Computed values

PET-OMAD-S (machine-learned potential) run on 2H-silicon carbide, started as wurtzite finished: relative total energy (P3m1 phase taken as zero) = 4.12 meV/atom